First-principles data

Formula, Space group, System, Method, Remark, Result
Li2TeCl6, P-31c, -, rev-vdW-DF2, -, energy of formation -1.31 eV/atom
Ca3Mg2Cu2As4 (calcium magnesium copper arsenide), No. 164, -, HSE03, -, onset of strong absorption (10 per μm) 2.360 eV; reflectance at 589 nm 33.76 %; refractive index at 589 nm 3.752; extinction coefficient at 589 nm 0.279; refractive index at 193 nm 1.601; extinction coefficient at 193 nm 2.137
CrRuFeAl intermetallic, No. 216, -, LAK, -, density of states within about 0.2 eV of the Fermi level 0.843 states/eV per atom; mean Fermi velocity 2.523 10⁵ m/s; spin polarisation near the Fermi level -20.79 %; largest spin moment on one atom 2.818 μB
LaSc3O6 (lanthanum scandium oxide), No. 148, -, PBEsol, -, onset of strong absorption (10 per μm) 4.304 eV; reflectance at 589 nm 14.69 %; refractive index at 589 nm 2.243; extinction coefficient at 589 nm 0.000; refractive index at 193 nm 2.373; extinction coefficient at 193 nm 1.083
C12H12S4, No. 14, at 8 GPa, r2SCAN+D3(BJ), without LO-TO splitting, top optical phonon 3169 cm-1
Ti3Pd5, P4/mmm, at 5 GPa, PBEsol, -, computed band gap 0.00 eV
D019 MoIr3, -, "+3% uniaxial strain along [1-100], other dimensions held", r2SCAN, -, mean distance to the nearest neighbour 2.722 Å; shortest distance from Ir to its first shell of neighbours 2.721 Å; longest distance from Ir to its first shell of neighbours 2.822 Å
C3H6N8, No. 2, -, DD-RSH-CAM, -, computed smallest direct gap 7.128 eV